Computed values

According to an estimate of the branch point, wurtzite AlN in P6₃mc, no. 186 has a height of the branch point above the valence-band top of 2.76 eV.